First-principles data

When TaTiNb₅Pd (Immm) is calculated with BEEF-vdW, the average DOS within approximately ±0.2 eV of the Fermi level is 1.367 states/eV per atom.
When Cu2HgSiSSe3 (Cm) is calculated with PBEsol, the cell length a is 7.976 Å, the b lattice parameter is 8.005 Å, the c-axis lattice parameter is 6.641 Å, the theoretical density is 6.076 g/cm³, the average nearest-neighbor distance ⟨dNN⟩ is 2.300 Å and the β (conventional cell) is 126.4 deg.
When TaPt2Al3 (P4/mmm) is calculated with r²SCAN, the average DOS within approximately ±0.2 eV of the Fermi level is 0.366 states/eV per atom.
When Sc₄RhPt₂Pd (R-3m) is calculated with WC, the average DOS within approximately ±0.2 eV of the Fermi level is 0.603 states/eV per atom.